LAK ΔSCF on r²SCAN geometries run on InGaZnO4 (amorphous, low density, 5.24 g/cm³), In atom (neighbours O at 2.12, 2.15, 2.16 and 2.25 Å; H at 1.86 Å; nearest metal Zn at 2.97 Å; 1.86 Å from the defect) at an O vacancy holding one H (charge +1; as H on metal; the missing O was bonded to 2 In and 1 Zn; nearest metals In at 2.0 Å, In at 2.1 Å, Zn at 2.2 Å, Zn at 3.1 Å and Ga at 3.2 Å) (remark: not checked against measurements; a learned potential made the glass; without the cell's charged background, about 0.2 eV higher per unit of positive charge) finished: core-level In 3d binding-energy shift (relative to its element's mean in the defect-free film) = 0.46 eV
DD-r²SCAN run on α-quartz SiO2, pair made of a missing oxygen atom and a tin-for-silicon substitution (v_O–Sn_Si), total magnetic moment 1 μB for q = -1 and 0 μB for q = -2 (remark: the same atoms are lower as another defect; such values missed their lab check) finished: emission width at 0 K (hole capture at charge -2) = 0.59 eV